First-principles data

Calculations on CrI₃ (C2/m, #12) with r2SCAN+U+rVV10 yield a magnetization of 0.25 T. In the lab, CrI3 (P3112) shows a saturation magnetisation of 0.269 T.
With r2SCAN+rVV10, we obtain for Cs3Y2PuTe6 (C2/m) a magnetization of 0.12 T.